Calculated properties

the reaction SiCl3N(CH3)2* → SiCl2N(CH3)2* + Cl* on Si-terminated TaSi2(10-12) / harmonic transition-state theory on rev-vdW-DF2 (remark: this method missed its lab check on barriers) / 200 °C forward rate constant, log10(k/s⁻¹): 5.6 / 300 °C forward rate constant, log10(k/s⁻¹): 6.7 / 400 °C forward rate constant, log10(k/s⁻¹): 7.4 / log10 of the site-normalized backward rate constant in s⁻¹ at unit coverages, 300 °C: -4.6 / log10 of the fraction of gas-phase collisions with the surface that lead to reaction at 300 °C: -5.1